Simulation summary

Within HSE06 ΔSCF on r2SCAN+rVV10 geometries, a surface Ge atom (bonded to H and 2 Ge, and to S of the adsorbate; 0.1 Å above the adsorbate-free surface's top heavy atom) beside adsorbed atomic S on Si₀.₅Ge₀.₅(100)(2×1) surface with one hydrogen atom bonded to each end of every dimer (at a coverage of 0.82/nm²) (remark: its lab check passed, but had no case like this; one random arrangement of the alloy; a 3p hole stands in for the 3d one; a bond of the surface opens) is found to have a Ge 3d5/2 binding energy (referenced to the vacuum level of the adsorbate-free surface, calibrated to one measured line) of 34.39 eV and a Ge 3d5/2 binding energy shift relative to the substrate peak of 0.71 eV.

A surface Ge atom (bonded to 3 Ge, and to Cl of the adsorbate; 0.4 Å below the adsorbate-free surface's top heavy atom) beside reacted GeCl4 (split into Cl2Ge (on Ge) and 2 × Cl (on Ge)) on bare Ge(100), with buckled dimers (p(2×2)) (coverage 0.78 per nm²) was studied in HSE06 ΔSCF on r2SCAN+rVV10 geometries (remark: its lab check passed, but had no case like this; a 3p hole stands in for the 3d one; other products may be lower), where its Ge 3d5/2 binding energy (referenced to the vacuum level of the adsorbate-free surface, calibrated to one measured line) equals 34.07 eV and its Ge 3d5/2 binding energy shift relative to the substrate peak equals 0.25 eV.